Ag3PS4 (Pmn21), (010) surface, 2 S termination above 2 Ag, from the bulk band edges by r2SCAN -> electron affinity 4.17 eV
Zn3(TeO3)2Cl2 (C2/m) by HSE06 -> calculated layer band gap 4.57 eV
4H-SiC (P63mc), Cl substitutional on C adjacent to a C monovacancy by r2SCAN -> lowest energy found relative to the nearest pair (charge +3, 4.35 Å apart) 1.35 eV, lowest energy found relative to the nearest pair (charge +3, 4.36 Å apart) 1.45 eV
Cu3GaAl2Se6 (C2), (11-2) surface, 3 Cu termination above 3 Se, 3 Cu, 3 Se and Ga2Al, from the bulk band edges by r2SCAN -> ionization potential 5.09 eV
TiS (P-6m2), neutral S monovacancy, S-rich chemical potentials by r2SCAN -> defect formation energy 4.75 eV
BaTeO4 (P21/c), (10-2) surface, BaO termination above O, from the bulk band edges by HSE06 -> ionization potential 6.45 eV
SrCu2(BO3)2 (I-42m), (103) surface, SrCu2(BO3)2 termination above O, from the bulk band edges by HSE06 -> electron affinity 1.89 eV
TlDySe2 (R-3m), Zr on Dy's site by r²SCAN+rVV10 with HSE06 band edges -> emission width at 300 K (hole capture at charge 0) 0.27 eV